We ran r²SCAN on Hf$_{3}$NbAl$_{2}$C$_{2}$ [P3m1] and found that its elastic constant C$_{11}$ is 312 GPa, its elastic constant C$_{12}$ is 68.5 GPa, its elastic constant C$_{13}$ is 88.6 GPa, its elastic constant C$_{33}$ is 275 GPa, its elastic constant C$_{44}$ is 122 GPa and its elastic constant C$_{14}$ is -1.1 GPa.
We ran r²SCAN on monoclinic Cr$_{3}$Se$_{4}$ and found that its elastic constant C$_{44}$ is 41.6 GPa, its elastic constant C$_{55}$ is 41.8 GPa, its elastic constant C$_{66}$ is 26.5 GPa, its elastic constant C$_{15}$ is -6.6 GPa, its elastic constant C$_{25}$ is 4.0 GPa and its elastic constant C$_{35}$ is 3.7 GPa.
When IrTa(PO$_{4}$)$_{3}$ [P1] is calculated with r²SCAN, the elastic constant C$_{44}$ is 56.1 GPa, the elastic constant C$_{55}$ is 59.8 GPa, the elastic constant C$_{66}$ is 51.8 GPa, the elastic constant C$_{14}$ is -3.2 GPa, the elastic constant C$_{15}$ is -3.0 GPa and the elastic constant C$_{16}$ is 3.8 GPa.
When Y$_{3}$MgRh$_{3}$Zn$_{2}$ [Amm2] is calculated with r²SCAN, the elastic constant C$_{44}$ is 32.7 GPa, the elastic constant C$_{55}$ is 45.7 GPa and the elastic constant C$_{66}$ is 48.9 GPa.
We ran r2SCAN+rVV10 on cesium tetrachlorozincate (Cs$_{2}$ZnCl$_{4}$) [Pnma] and found that its elastic constant C$_{11}$ is 31.7 GPa, its elastic constant C$_{12}$ is 11.1 GPa, its elastic constant C$_{13}$ is 10.5 GPa, its elastic constant C$_{22}$ is 30.0 GPa, its elastic constant C$_{23}$ is 8.9 GPa and its elastic constant C$_{33}$ is 26.4 GPa.
When Y$_{2}$RhIrAl [Imm2] is calculated with r²SCAN, the elastic constant C$_{44}$ is 17.2 GPa, the elastic constant C$_{55}$ is 56.6 GPa and the elastic constant C$_{66}$ is 33.3 GPa.
We ran r²SCAN on MnFe [Imma] and found that its elastic constant C$_{44}$ is 116 GPa, its elastic constant C$_{55}$ is 135 GPa and its elastic constant C$_{66}$ is 40.7 GPa.
We ran r²SCAN on Sr6ON2F3 [C2/m] and found that its elastic constant C$_{11}$ is 127 GPa, its elastic constant C$_{12}$ is 36.2 GPa, its elastic constant C$_{13}$ is 31.9 GPa, its elastic constant C$_{22}$ is 95.8 GPa, its elastic constant C$_{23}$ is 23.2 GPa and its elastic constant C$_{33}$ is 119 GPa.
When Ti2Nb2Co [I4/mmm] is calculated with r²SCAN, the elastic constant C$_{11}$ is 220 GPa, the elastic constant C$_{12}$ is 113 GPa, the elastic constant C$_{13}$ is 114 GPa, the elastic constant C$_{33}$ is 220 GPa, the elastic constant C$_{44}$ is 49.7 GPa and the elastic constant C$_{66}$ is 55.8 GPa.
When V$_{5}$Fe$_{4}$P$_{4}$ [I4/m] is calculated with r²SCAN, the elastic constant C$_{11}$ is 311 GPa, the elastic constant C$_{12}$ is 102 GPa, the elastic constant C$_{13}$ is 154 GPa, the elastic constant C$_{33}$ is 302 GPa, the elastic constant C$_{44}$ is 134 GPa and the elastic constant C$_{66}$ is 90.1 GPa.
We ran r2SCAN+rVV10 on BaZn$_{2}$Sb$_{2}$ [Pnma] and found that its elastic constant C$_{11}$ is 65.3 GPa, its elastic constant C$_{12}$ is 25.7 GPa, its elastic constant C$_{13}$ is 36.0 GPa, its elastic constant C$_{22}$ is 94.0 GPa, its elastic constant C$_{23}$ is 31.2 GPa and its elastic constant C$_{33}$ is 92.2 GPa.
We ran r²SCAN on Sr$_{2}$Ir$_{4}$GaSi$_{3}$ [P$\bar{4}$m2] and found that its elastic constant C$_{11}$ is 228 GPa, its elastic constant C$_{12}$ is 115 GPa, its elastic constant C$_{13}$ is 113 GPa, its elastic constant C$_{33}$ is 203 GPa, its elastic constant C$_{44}$ is 64.6 GPa and its elastic constant C$_{66}$ is 77.4 GPa.
We ran r²SCAN on VRuPd [Cmc21] and found that its elastic constant C$_{11}$ is 331 GPa, its elastic constant C$_{12}$ is 182 GPa, its elastic constant C$_{13}$ is 176 GPa, its elastic constant C$_{22}$ is 375 GPa, its elastic constant C$_{23}$ is 168 GPa and its elastic constant C$_{33}$ is 324 GPa.
When TaVSb4 [Cm] is calculated with r²SCAN, the elastic constant C$_{46}$ is 7.7 GPa.
When GaVF$_{3}$ [Pm$\bar{3}$m] is calculated with r2SCAN+U, the elastic constant C$_{11}$ is 169 GPa, the elastic constant C$_{12}$ is 35.9 GPa and the elastic constant C$_{44}$ is 9.6 GPa.
When BiTiSbO$_{6}$ [P312] is calculated with r²SCAN, the elastic constant C$_{11}$ is 282 GPa, the elastic constant C$_{12}$ is 134 GPa, the elastic constant C$_{13}$ is 99.5 GPa, the elastic constant C$_{33}$ is 171 GPa, the elastic constant C$_{44}$ is 71.9 GPa and the elastic constant C$_{15}$ is 25.0 GPa.
When Sc$_{3}$Au$_{2}$In$_{2}$ [Cmmm] is calculated with r²SCAN, the elastic constant C$_{11}$ is 125 GPa, the elastic constant C$_{12}$ is 80.5 GPa, the elastic constant C$_{13}$ is 67.7 GPa, the elastic constant C$_{22}$ is 155 GPa, the elastic constant C$_{23}$ is 35.6 GPa and the elastic constant C$_{33}$ is 124 GPa.
We ran r²SCAN on Cu$_{2}$PuO$_{2}$(PO$_{4}$)$_{2}$ [C2/m] and found that its elastic constant C$_{44}$ is 33.7 GPa, its elastic constant C$_{55}$ is 24.5 GPa, its elastic constant C$_{66}$ is 52.5 GPa, its elastic constant C$_{15}$ is -12.9 GPa, its elastic constant C$_{25}$ is -25.4 GPa and its elastic constant C$_{35}$ is -39.4 GPa.
When Al(TeO$_{3}$)F [P2$_{1}$/c] is calculated with r²SCAN, the elastic constant C$_{11}$ is 119 GPa, the elastic constant C$_{12}$ is 42.6 GPa, the elastic constant C$_{13}$ is 64.6 GPa, the elastic constant C$_{22}$ is 148 GPa, the elastic constant C$_{23}$ is 61.3 GPa and the elastic constant C$_{33}$ is 257 GPa.
We ran r²SCAN on Sr$_{2}$CuFeO$_{3}$S [P4/nmm] and found that its elastic constant C$_{11}$ is 179 GPa, its elastic constant C$_{12}$ is 84.1 GPa, its elastic constant C$_{13}$ is 63.2 GPa, its elastic constant C$_{33}$ is 144 GPa, its elastic constant C$_{44}$ is 55.5 GPa and its elastic constant C$_{66}$ is 72.7 GPa.
When CaAuZn11 [C2/m] is calculated with r²SCAN, the elastic constant C$_{44}$ is 59.9 GPa, the elastic constant C$_{55}$ is 38.1 GPa, the elastic constant C$_{66}$ is 33.6 GPa, the elastic constant C$_{15}$ is 0.5 GPa, the elastic constant C$_{25}$ is 3.9 GPa and the elastic constant C$_{35}$ is 1.7 GPa.
When La$_{2}$Cu$_{7}$Al$_{12}$ [P$\bar{3}$] is calculated with r²SCAN, the elastic constant C$_{11}$ is 155 GPa, the elastic constant C$_{12}$ is 83.8 GPa, the elastic constant C$_{13}$ is 58.6 GPa, the elastic constant C$_{33}$ is 166 GPa, the elastic constant C$_{44}$ is 46.5 GPa and the elastic constant C$_{14}$ is -16.2 GPa.
When C$_{13}$H$_{11}$N$_{3}$O$_{3}$ [Pc] is calculated with r2SCAN+rVV10, the elastic constant C$_{44}$ is 5.8 GPa, the elastic constant C$_{55}$ is 6.9 GPa, the elastic constant C$_{66}$ is 11.0 GPa, the elastic constant C$_{15}$ is 3.6 GPa, the elastic constant C$_{25}$ is 0.2 GPa and the elastic constant C$_{35}$ is 4.2 GPa.
When Ca$_{3}$AgZn [P2$_{1}$/m] is calculated with r²SCAN, the elastic constant C$_{11}$ is 41.9 GPa, the elastic constant C$_{12}$ is 28.4 GPa, the elastic constant C$_{13}$ is 20.1 GPa, the elastic constant C$_{22}$ is 47.4 GPa, the elastic constant C$_{23}$ is 25.7 GPa and the elastic constant C$_{33}$ is 42.0 GPa.
When La8Sn3Bi3 [C2] is calculated with r2SCAN+rVV10, the elastic constant C$_{44}$ is 23.0 GPa, the elastic constant C$_{55}$ is 34.1 GPa, the elastic constant C$_{66}$ is 22.8 GPa, the elastic constant C$_{15}$ is 0.3 GPa, the elastic constant C$_{25}$ is -1.4 GPa and the elastic constant C$_{35}$ is -0.2 GPa.
We ran r²SCAN on Ca4Ni3In16 [P4/mmm] and found that its elastic constant C$_{11}$ is 96.8 GPa, its elastic constant C$_{12}$ is 44.2 GPa, its elastic constant C$_{13}$ is 34.3 GPa, its elastic constant C$_{33}$ is 98.8 GPa, its elastic constant C$_{44}$ is 24.8 GPa and its elastic constant C$_{66}$ is 36.9 GPa.
We ran r2SCAN+rVV10 on HgI$_{3}$ [C2] and found that its elastic constant C$_{11}$ is 26.0 GPa, its elastic constant C$_{12}$ is 5.4 GPa, its elastic constant C$_{13}$ is 7.2 GPa, its elastic constant C$_{22}$ is 22.5 GPa, its elastic constant C$_{23}$ is 8.6 GPa and its elastic constant C$_{33}$ is 13.2 GPa.
When La$_{5}$Al$_{4}$Br$_{4}$ [I4/mcm] is calculated with r2SCAN+rVV10, the elastic constant C$_{11}$ is 122 GPa, the elastic constant C$_{12}$ is 31.2 GPa, the elastic constant C$_{13}$ is 25.1 GPa, the elastic constant C$_{33}$ is 83.6 GPa, the elastic constant C$_{44}$ is 26.6 GPa and the elastic constant C$_{66}$ is 35.8 GPa.
When La$_{4}$GeTe$_{3}$ [I4/mmm] is calculated with r2SCAN+rVV10, the elastic constant C$_{11}$ is 154 GPa, the elastic constant C$_{12}$ is 13.9 GPa, the elastic constant C$_{13}$ is 14.6 GPa, the elastic constant C$_{33}$ is 146 GPa, the elastic constant C$_{44}$ is 18.1 GPa and the elastic constant C$_{66}$ is 19.7 GPa.
When dinitrogen tetroxide (N$_{2}$O$_{4}$) [P2$_{1}$/c] is calculated with r2SCAN+rVV10, the elastic constant C$_{44}$ is 14.1 GPa, the elastic constant C$_{55}$ is 7.1 GPa, the elastic constant C$_{66}$ is 4.4 GPa, the elastic constant C$_{15}$ is 0.6 GPa, the elastic constant C$_{25}$ is -2.1 GPa and the elastic constant C$_{35}$ is 0.0 GPa.
When TiVW$_{6}$ [P4/mmm] is calculated with r²SCAN, the elastic constant C$_{11}$ is 412 GPa, the elastic constant C$_{12}$ is 224 GPa, the elastic constant C$_{13}$ is 196 GPa, the elastic constant C$_{33}$ is 429 GPa, the elastic constant C$_{44}$ is 91.5 GPa and the elastic constant C$_{66}$ is 128 GPa.
We ran r2SCAN+rVV10 on BaAgBi [P6$_{3}$/mmc] and found that its elastic constant C$_{11}$ is 95.4 GPa, its elastic constant C$_{12}$ is 34.0 GPa, its elastic constant C$_{13}$ is 21.0 GPa, its elastic constant C$_{33}$ is 48.4 GPa and its elastic constant C$_{44}$ is 24.5 GPa.